compound; symmetry; case; method; remark; result
tungsten molybdenum sulfide WMoS₄; No. 187; +1.5% [0001] uniaxial strain, lateral dimensions fixed; r2SCAN+D3(BJ); -; "mean nearest-neighbor separation 2.404 Å; minimum distance from S to its nearest neighbors 2.401 Å; distance from S to its farthest first-shell neighbor 2.406 Å"
intermetallic NbVGa₆; No. 12; under +4.5% shear between [100] and [010]; LDA; -; "mean nearest-neighbor separation 2.572 Å; minimum distance from Ga to its nearest neighbors 2.542 Å; distance from Ga to its farthest first-shell neighbor 2.886 Å"
SrBiO2I; Cmcm; +1% biaxial strain in the (010) plane, other dimensions held; PBEsol; -; "mean nearest-neighbor separation 2.543 Å; minimum distance from I to its nearest neighbors 3.538 Å; distance from I to its farthest first-shell neighbor 4.514 Å"
cadmium zinc oxide CdZn₅O₆; No. 8; +2% [100] uniaxial strain, lateral dimensions fixed; PBE; -; "mean nearest-neighbor separation 2.026 Å; minimum distance from O to its nearest neighbors 1.985 Å; distance from O to its farthest first-shell neighbor 2.223 Å"
intermetallic Fe₂CoCu; No. 10; constrained to the Fe₂CoPd lattice; PBE; -; "mean nearest-neighbor separation 2.612 Å; mean bond length between the Cu site and its 12 nearest neighbours 2.618 Å"
RuCo; R-3m; +3.38% shear strain between [11-20] and [0001]; PBEsol; not the ground state; "mean nearest-neighbor separation 2.509 Å; minimum distance from Ru to its nearest neighbors 2.509 Å; distance from Ru to its farthest first-shell neighbor 2.581 Å"
cadmium zinc niobium selenide CdZnNb₂Se₇; No. 5; constrained to the CdZnNb₂S₇ lattice; PBEsol; -; "mean nearest-neighbor separation 2.397 Å; avg. 1NN shell distance (Se site) 2.475 Å"
BaSnO3; Pm-3m; on the lattice of BaFeO3; r2SCAN; -; "mean nearest-neighbor separation 2.134 Å; mean bond length between the Sn site and its 6 nearest neighbours 1.971 Å"
Bi2Se3; -; sheet; PBEsol; -; "mean nearest-neighbor separation 2.887 Å; thickness excluding van der Waals radii 6.979 Å; lattice constant a 4.113 Å; avg. 1NN shell distance (Se site) 2.950 Å"
intermetallic RbAu₅; No. 191; constrained to the KAu₅ lattice; r2SCAN; -; "mean nearest-neighbor separation 2.883 Å; mean bond length between the Rb site and its 18 nearest neighbours 3.537 Å"
lanthanum manganese silicide LaMn₂Si₂; No. 139; under biaxial strain of +3% in the (001) plane, other dimensions fixed; PBEsol; -; "mean nearest-neighbor separation 2.555 Å; minimum distance from La to its nearest neighbors 3.201 Å; distance from La to its farthest first-shell neighbor 3.327 Å"
scheelite-type cerium arsenate; -; constrained to the SmAsO₄ lattice; PBEsol; -; "mean nearest-neighbor separation 1.836 Å; mean bond length between the Ce site and its 8 nearest neighbours 2.410 Å"
SnO (tin monoxide); No. 31; under biaxial strain of -3% in the (010) plane, other dimensions fixed; r2SCAN+rVV10; -; "mean nearest-neighbor separation 2.118 Å; minimum distance from Sn to its nearest neighbors 2.118 Å; distance from Sn to its farthest first-shell neighbor 2.125 Å"
In (indium); No. 64; -; PBEsol; -; "mean nearest-neighbor separation 2.840 Å; lattice constant a 5.165 Å; cell length b 8.699 Å; unit-cell edge length c 5.044 Å; mean bond length between the In site and its 7 nearest neighbours 3.051 Å"
intermetallic TiPt; No. 221; constrained to the HfPt lattice; PBEsol; -; "mean nearest-neighbor separation 2.854 Å; mean bond length between the Ti site and its 8 nearest neighbours 2.854 Å"
Sb₅Sn; No. 155; constrained to the Au₅Sn lattice; PBEsol; -; "mean nearest-neighbor separation 2.931 Å; mean bond length between the Sb site and its 12 nearest neighbours 2.934 Å"
Ga₄TeSe₃; No. 164; under +4.5% shear between [112̄0] and [0001]; r2SCAN+D3(BJ); -; "mean nearest-neighbor separation 2.469 Å; minimum distance from Ga to its nearest neighbors 2.422 Å; distance from Ga to its farthest first-shell neighbor 2.602 Å"
CaMoSe₂Cl; No. 119; constrained to the CaMoS₂Cl lattice; LDA; -; "mean nearest-neighbor separation 2.443 Å; mean bond length between the Se site and its 2 nearest neighbours 2.309 Å"
intermetallic SrIr₂; No. 227; under biaxial strain of +2% in the (001) plane, other dimensions fixed; PBEsol; -; "mean nearest-neighbor separation 2.881 Å; minimum distance from Sr to its nearest neighbors 3.182 Å; distance from Sr to its farthest first-shell neighbor 3.356 Å"
tantalum titanium vanadium silicide TaTi₂VSi₄; No. 25; constrained to the HfTi₂VSi₄ lattice; PBEsol; -; "mean nearest-neighbor separation 2.563 Å; mean bond length between the Ta site and its 12 nearest neighbours 2.792 Å"
intermetallic TiNi₂AuZn₂; No. 99; under biaxial strain of -2.4% in the (100) plane, other dimensions fixed; PBE; -; "mean nearest-neighbor separation 2.528 Å; minimum distance from Ti to its nearest neighbors 2.540 Å; distance from Ti to its farthest first-shell neighbor 2.956 Å"
NaLiTiCoO₄; No. 8; under +4.5% shear between [001] and [010]; PBE; -; "mean nearest-neighbor separation 2.004 Å; minimum distance from Na to its nearest neighbors 2.286 Å; distance from Na to its farthest first-shell neighbor 2.408 Å"
intermetallic SrZrPd₂Bi₂; No. 160; +1% [11̄00] uniaxial strain, lateral dimensions fixed; PBEsol; -; "mean nearest-neighbor separation 2.760 Å; minimum distance from Pd to its nearest neighbors 2.599 Å; distance from Pd to its farthest first-shell neighbor 3.135 Å"
zirconium molybdenum silicide ZrMoSi; No. 189; constrained to the ZrRuSi lattice; r2SCAN; -; "mean nearest-neighbor separation 2.588 Å; mean bond length between the Mo site and its 12 nearest neighbours 2.820 Å"
MnCdO2; P4/mmm; on the lattice of MgCdO2; PBE; -; "mean nearest-neighbor separation 2.290 Å; mean bond length between the Mn site and its 6 nearest neighbours 2.291 Å"
2H-LiNbS2; P63/mmc; -3.6% uniaxial strain along [11-20], other dimensions held; PBEsol; -; "mean nearest-neighbor separation 2.463 Å; minimum distance from S to its nearest neighbors 2.453 Å; distance from S to its farthest first-shell neighbor 2.512 Å"
Ge₂CO₂; -; ultrathin sheet, +3% equibiaxial in-plane strain; PBEsol; -; "mean nearest-neighbor separation 1.853 Å; thickness excluding van der Waals radii 4.008 Å; minimum distance from C to its nearest neighbors 1.948 Å; distance from C to its farthest first-shell neighbor 1.948 Å"
GeSi2N4; Pm; +2.4% biaxial strain in the (100) plane, other dimensions held; PBE; -; "mean nearest-neighbor separation 1.786 Å; minimum distance from N to its nearest neighbors 1.750 Å; distance from N to its farthest first-shell neighbor 1.878 Å"
Na₂FBr; No. 59; constrained to the Ag₂FBr lattice; PBE; -; "mean nearest-neighbor separation 2.530 Å; mean bond length between the Na site and its 7 nearest neighbours 2.773 Å"
yttrium scandium aluminum nitride Y₃Sc₂AlN₆; No. 156; under biaxial strain of -3% in the (0001) plane, other dimensions fixed; PBE; -; "mean nearest-neighbor separation 2.258 Å; minimum distance from Y to its nearest neighbors 2.345 Å; distance from Y to its farthest first-shell neighbor 2.355 Å"
sodium vanadium osmium oxide Na₂VOsO₆; No. 166; constrained to the Na₂NbOsO₆ lattice; PBEsol; -; "mean nearest-neighbor separation 2.089 Å; mean bond length between the V site and its 6 nearest neighbours 1.927 Å"
intermetallic LiPd₂Cu; No. 225; constrained to the LiPd₂Ge lattice; PBE; -; "mean nearest-neighbor separation 2.632 Å; mean bond length between the Cu site and its 8 nearest neighbours 2.632 Å"